Compound & Symmetry & Theory & Result \\
\hline
ordered CsI$_{0.25}$Br$_{0.75}$ & Cmmm & r2SCAN+rVV10 & EFG tensor eigenvalue V$_{zz}$ for I 0.78 ×10²¹ V/m²; (V$_{xx}$ − V$_{yy}$)/V$_{zz}$ at the I site 0.83; magnitude of e²qQ/h at the I site 13.0 MHz; highest I NQR frequency 3.54 MHz \\
HgCdTeSe & R3m & r2SCAN+rVV10 & EFG tensor eigenvalue V$_{zz}$ for Cd 1.44 ×10²¹ V/m²; (V$_{xx}$ − V$_{yy}$)/V$_{zz}$ at the Cd site 0.00; EFG tensor eigenvalue V$_{zz}$ for Te -1.92 ×10²¹ V/m²; (V$_{xx}$ − V$_{yy}$)/V$_{zz}$ at the Te site 0.00; EFG tensor eigenvalue V$_{zz}$ for Se 1.46 ×10²¹ V/m²; (V$_{xx}$ − V$_{yy}$)/V$_{zz}$ at the Se site 0.00 \\
Sc3CSe & Cmcm & r2SCAN & EFG tensor eigenvalue V$_{zz}$ for C 0.55 ×10²¹ V/m²; (V$_{xx}$ − V$_{yy}$)/V$_{zz}$ at the C site 0.75; EFG tensor eigenvalue V$_{zz}$ for Se -8.69 ×10²¹ V/m²; (V$_{xx}$ − V$_{yy}$)/V$_{zz}$ at the Se site 0.53 \\
Be2 Cs1 F8 Tl1 & C2/m & r2SCAN & EFG tensor eigenvalue V$_{zz}$ for Be -0.43 ×10²¹ V/m²; (V$_{xx}$ − V$_{yy}$)/V$_{zz}$ at the Be site 0.13; magnitude of e²qQ/h at the Be site 0.545 MHz; highest Be NQR frequency 0.273 MHz \\
LiTlCd2Br6 & C2/c & r2SCAN+rVV10 & EFG tensor eigenvalue V$_{zz}$ for Cd 3.53 ×10²¹ V/m²; (V$_{xx}$ − V$_{yy}$)/V$_{zz}$ at the Cd site 0.80 \\
Pd3As2 & Ibam & r2SCAN & EFG tensor eigenvalue V$_{zz}$ for As 7.35 ×10²¹ V/m²; (V$_{xx}$ − V$_{yy}$)/V$_{zz}$ at the As site 0.46; magnitude of e²qQ/h at the As site 55.3 MHz; highest As NQR frequency 28.6 MHz \\
Ni2Zn3 & R-3m & r2SCAN & EFG tensor eigenvalue V$_{zz}$ for Ni -3.08 ×10²¹ V/m²; (V$_{xx}$ − V$_{yy}$)/V$_{zz}$ at the Ni site 0.00; magnitude of e²qQ/h at the Ni site 12.1 MHz; highest Ni NQR frequency 6.04 MHz \\
C$_{17}$H$_{11}$Cl$_2$N$_3$O & P-1 & r2SCAN+rVV10 & EFG tensor eigenvalue V$_{zz}$ for O -17.6 ×10²¹ V/m²; (V$_{xx}$ − V$_{yy}$)/V$_{zz}$ at the O site 0.17; magnitude of e²qQ/h at the O site 10.9 MHz; highest O NQR frequency 3.25 MHz \\
Cs1 O8 S2 Ti1 & P-1 & r2SCAN+U & EFG tensor eigenvalue V$_{zz}$ for Cs 5.25 ×10²¹ V/m²; (V$_{xx}$ − V$_{yy}$)/V$_{zz}$ at the Cs site 0.11; magnitude of e²qQ/h at the Cs site 0.435 MHz; highest Cs NQR frequency 0.093 MHz; EFG tensor eigenvalue V$_{zz}$ for Ti 8.25 ×10²¹ V/m²; (V$_{xx}$ − V$_{yy}$)/V$_{zz}$ at the Ti site 0.23 \\
Ge2 In2 Sr3 & Immm & r2SCAN & EFG tensor eigenvalue V$_{zz}$ for In -2.59 ×10²¹ V/m²; (V$_{xx}$ − V$_{yy}$)/V$_{zz}$ at the In site 0.79; magnitude of e²qQ/h at the In site 48.3 MHz; highest In NQR frequency 7.63 MHz; EFG tensor eigenvalue V$_{zz}$ for Ge -5.09 ×10²¹ V/m²; (V$_{xx}$ − V$_{yy}$)/V$_{zz}$ at the Ge site 0.11 \\
In4 Sr1 & I4/mmm & r2SCAN & EFG tensor eigenvalue V$_{zz}$ for Sr 1.38 ×10²¹ V/m²; (V$_{xx}$ − V$_{yy}$)/V$_{zz}$ at the Sr site 0.00; magnitude of e²qQ/h at the Sr site 10.2 MHz; highest Sr NQR frequency 1.70 MHz \\
CsLuMnSe3 & Cmcm & r2SCAN+rVV10 & EFG tensor eigenvalue V$_{zz}$ for Cs 6.74 ×10²¹ V/m²; (V$_{xx}$ − V$_{yy}$)/V$_{zz}$ at the Cs site 0.27; magnitude of e²qQ/h at the Cs site 0.559 MHz; highest Cs NQR frequency 0.119 MHz; EFG tensor eigenvalue V$_{zz}$ for Lu 8.13 ×10²¹ V/m²; (V$_{xx}$ − V$_{yy}$)/V$_{zz}$ at the Lu site 0.35 \\